{"compound": "ordered Hf₀.₅Zr₀.₅O₂", "space_group": "Pc", "system": "Fe atom occupying a Hf lattice site (Fe_Hf), N↑ − N↓ equivalent to 4 μB at q = +2 and 5 μB at q = +1, higher-lying local minimum at q = +1", "method": "r²SCAN", "remark": "the same atoms are lower as another defect", "mass-weighted displacement ΔQ between charge states +2 and +1 [amu^½ Å]": 2.91, "maximum atomic displacement between charge states +2 and +1 [Å]": 0.26}
{"compound": "4H-SiC", "space_group": "P6₃mc", "system": "P-P pair (P_Si–P_C), on a hexagonal C lattice site and a quasi-cubic Si lattice site, total spin moment 0 μB in the +2 charge state and 1 μB in the +1 charge state", "method": "HISS", "remark": "one charge is never the lowest (negative U); the pair isn't bound at some charges", "mass-weighted displacement ΔQ between charge states +2 and +1 [amu^½ Å]": 1.47, "maximum atomic displacement between charge states +2 and +1 [Å]": 0.22}
{"compound": "β-Ga₂O₃", "space_group": "C2/m", "system": "vacancy-C pair (V_O–C_O), first O site 3-coordinate by Ga, mean 1.91 Å, second O site 4-coordinate by Ga, mean 2.01 Å, spin-only moments 1 μB (charge +1) and 0 μB (charge 0), charge +1 in a higher-lying local minimum", "method": "DD-r2SCAN", "remark": "one charge is never the lowest (negative U)", "mass-weighted displacement ΔQ between charge states +1 and 0 [amu^½ Å]": 3.05, "maximum atomic displacement between charge states +1 and 0 [Å]": 0.20}
{"compound": "beta-Si₃N₄", "system": "vacancy-C pair (V_N–C_Si), 3-fold Si-coordinated N site, mean distance 1.73 Å, total magnetic moment 1 μB for q = +2 and 0 μB for q = +1", "method": "DD-r2SCAN", "remark": "one charge is never the lowest (negative U)", "mass-weighted displacement ΔQ between charge states +2 and +1 [amu^½ Å]": 2.85, "maximum atomic displacement between charge states +2 and +1 [Å]": 0.35}
{"compound": "wurtzite AlN", "space_group": "P6₃mc", "system": "Re atom occupying an Al lattice site (Re_Al), N↑ − N↓ equivalent to 5 μB at q = -1 and 4 μB at q = -2, higher-lying local minimum at q = -2", "method": "HISS", "mass-weighted displacement ΔQ between charge states -1 and -2 [amu^½ Å]": 3.97, "maximum atomic displacement between charge states -1 and -2 [Å]": 0.27}
{"compound": "alpha-quartz SiO₂", "space_group": "P3₂21", "system": "Zr-Al pair (Zr_Si–Al_Si), total spin moment of 1 μB in the 0 charge state and 0 μB in the -1 charge state", "method": "HSE", "remark": "the pair isn't bound at some charges", "mass-weighted displacement ΔQ between charge states 0 and -1 [amu^½ Å]": 3.21, "maximum atomic displacement between charge states 0 and -1 [Å]": 0.36}